rev-vdW-DF2 predicts that chd adsorbed on Si/Ti-terminated Ti5Si3(0001) (chd: 1,3-cyclohexadiene) (remark: this method missed its lab check; the program warned about an electronic state) has an adsorption energy (negative values indicate binding) of -2.56 eV and an E_form using CH4 gas and H2 gas as references of 3.99 eV. rev-vdW-DF2 predicts that Cu substituting for Al at the coincidence interface of NiAl(110) with two sheets of graphene (one solute atom per 1.04 nm², matched at 9:20 surface cells, rotated by 30°, graphene strained by 0.8% and -1.2%) (remark: not checked against measurements; an idealized interface, with no sites tried inside the graphene) has an E_seg at the most stable segregation site, relative to a substitutional site in bulk NiAl (negative if bound) of 0.16 eV. r2SCAN meta-GGA gives Pb on Zn's site in MgZnO2 [Pmc21] (an ordered alloy) a dNN(Pb–O) at q = +2 of 2.07 Å, a Δr(Pb) from the lattice site, q = +2 of 0.09 Å, a dNN(Pb–O) at q = +1 of 2.18 Å and a Δr(Pb) from the lattice site, q = +1 of 0.03 Å. rev-vdW-DF2 gives CO adsorbed on Ru/Si-terminated CsCl-type RuSi(110) precovered with 6.2 CO per nm² (0.97 nm² cell) a shortest C–Ru bond length between adsorbate and surface of 1.90 Å and a C–O bond distance in the adsorbate of 1.15 Å. RPBE ΔSCF on r²SCAN+rVV10 geometries gives a surface W atom (bonded to O and 10 W, and to C of the adsorbate; 1.1 Å below the adsorbate-free surface's top heavy atom; one of 2 alike) beside the adsorbed product of the step AlMe3 → AlMe2* + Me* on W(110)-(2×1) with 0.5 ML of O in threefold hollow sites (adsorbed at an areal density of 0.88/nm²) (remark: its lab check passed, but had no case like this; the product may have lower forms) a W 4f7/2 binding energy (referenced to the Fermi level, calibrated to one measured line) of 31.55 eV and a ΔEB(W 4f7/2) relative to the substrate line of 0.16 eV. r²SCAN molecular dynamics predicts that a recoiling P atom in GaP (gallium(III) phosphide) [F-43m] (PKA bonded to 4 Ga, 144-atom supercell, T = 0 K, recoil about 3° off [100] and 52° from the direction to a bonded neighbor, impact parameter 1.8 Å with the Ga atom 4.2 Å ahead, single trajectory at a PKA energy of 13.1 eV) has a ΔE_pot at 433.37 fs (relative to the pristine crystal) of 10.00 eV and a ΔE_pot at 652.5 fs (relative to the pristine crystal) of 9.32 eV. r²SCAN on r²SCAN+rVV10 geometries gives 2H-WSe2 (P63/mmc) with 12.5% of the W atoms replaced by V (2.0×10²¹ cm⁻³) (neutral dopants periodically arranged in the layered bulk, cell fixed to the undoped r2SCAN+rVV10 one, spin-orbit interaction omitted) (remark: not checked against measurements) an energy shift of the top of the valence band on doping, with the cores of the host atoms lined up of 0.205 eV, a VBM spectral weight of 87 %, a V character at the top of the valence band of 24 %, a VBM spin splitting (minority − majority) of 0.235 eV, a shift of the conduction band minimum on doping, referenced to the host atomic cores of 0.078 eV and a Bloch character retained by the conduction band edge of 97 %. r²SCAN+rVV10 predicts that the initially bare monoclinic WO3 (001) surface at a HCl coverage of 5.5 nm⁻² (1.08 nm^2 surface supercell) has a Q_Bader (mean, before modification) of surface O that ends up bonded to 3 added H of -0.80 e and an avg. Bader partial charge, surface O carrying 3 added H, after modification of -1.20 e.